* InAlAsSb (Pmmn, no. 59): DFT (PBEsol) density of states N(E) averaged over approximately EF ± 0.2 eV 0.390 states/eV per atom
* RuPdGa2 (Fm-3m), neutral Ga-on-Ru antisite, 32-atom cell: DFT-LDA density of states N(E) averaged over approximately EF ± 0.4 eV 0.459 states/eV per atom
* NiCu2Al2, (0001) surface slab, thickness ≈ 10 Å, indices referred to the ordered cell, Mn substituted for the outermost Al: WC net magnetization 1.5 μB/atom
* merenskyite (PdTe2), phosphorus incorporated on the tellurium sublattice, 1 out of 18: r2SCAN+rVV10 (remark: doubtful: it includes the strain energy of another functional's geometry) substitution energy 0.9 eV
* Ta3W4Cr (P4/mmm, no. 123), manganese incorporated on the chromium sublattice, 1 out of 4: rSCAN (remark: doubtful: it includes the strain energy of another functional's geometry) substitution energy 0.2 eV
* Zr2O2TeS (Imma): MACE-MPA-0+D3(BJ) (machine-learned potential) frequency of the highest optical mode at Γ in the computed cell 610.6 cm^-1
* LaFeSi2 (Cmcm, no. 63), (001)-oriented surface, 8.0 Å thick film: DFT (PBEsol) density of states N(E) averaged over approximately EF ± 0.2 eV 0.770 states/eV per atom, spin polarization near EF -38.94 %, highest spin moment of any atom 1.682 μB
* Pd2Au5Ag (Pbam), Cd substituting for Ag, 1 in 4: HSE06 hybrid DFT substitution energy -0.9 eV